Calculated properties

At the r²SCAN level, Ti at the Σ11 (113)[1-10] symmetric tilt grain boundary in bcc Mo (1.01 solute atoms per nm²) (remark: this method missed its lab check) shows a segregation energy from its most stable site in bulk Mo (negative if bound) (most stable site) of -0.28 eV.